Computed values

Bi substituting for Sn (site 2 of 3) in SnGeTe2 (space group C2) (1 in 9) was studied in DFT-LDA, where its theoretical gap between filled and empty levels equals 0.000 eV.

Within HSE06 hybrid DFT, Ni substituting for Sn in α-SnS (space group Pnma) (1 in 16) is found to have a theoretical gap between filled and empty levels of 1.190 eV, a net spin moment of the cell of 2 μB and a largest spin moment on one atom of 1.529 μB.

Within HSE06 hybrid DFT, an Al_Si center in CuGaSiO4 (space group I2_12_12_1) (1 out of 4) (remark: doubtful: the k-mesh, or the interpolation on it, may be too coarse) is found to have a theoretical gap between filled and empty levels of 0.097 eV.

Within r2SCAN+D3(BJ)-ATM, Si substituting for Sn in antiperovskite Ba3SnO (space group Pm-3m) (1 in 7) is found to have a theoretical gap between filled and empty levels of 0.000 eV.

A Pb_Ga center (site 4 of 4) in In2Ga4P5Sb (space group Cm) (1 out of 12) was studied in TASK, where its theoretical gap between filled and empty levels equals 0.000 eV.

Within HSE06 hybrid DFT, a Re_Ta center in rhombohedral double perovskite Ba2BiTaO6 (1 out of 4) is found to have a theoretical gap between filled and empty levels of 1.322 eV, a net spin moment of the cell of 2 μB and a largest spin moment on one atom of 1.633 μB.

Within r2SCAN meta-GGA, a W_Te^{0} center (site 1 of 3) in W2SeTe3 (space group P-3m1) (supercell size: 48 atoms) is found to have a theoretical gap between filled and empty levels of 0.000 eV.

Within DFT-LDA, a Br_Ru center in B20 RuSi (1 out of 16) is found to have a theoretical gap between filled and empty levels of 0.000 eV.

A Ga_As^{0} center (site 4 of 6) in In2Ga5As6Sb (space group R3m) (supercell size: 42 atoms) was studied in r2SCAN+D4 (remark: doubtful: the moment doesn't fit the electron count, so bands are partly filled on this k-mesh), where its theoretical gap between filled and empty levels equals 0.000 eV.

Within GGA-PBEsol, a Co_Pd center in Ba4PdP2 (space group I-42d) (1 out of 4) is found to have a theoretical gap between filled and empty levels of 0.019 eV.

A V_Al^{0} center (site 2 of 3) in In3Al3N4P2 (space group P1) (supercell size: 24 atoms) was studied in optB88-vdW, where its theoretical gap between filled and empty levels equals 0.000 eV.

A V_As^{0} center (site 3 of 4) in GaAl5As4Sb2 (space group P3m1) (supercell size: 48 atoms) was studied in SCAN+rVV10 (remark: doubtful: the moment doesn't fit the electron count, so bands are partly filled on this k-mesh), where its theoretical gap between filled and empty levels equals 0.000 eV.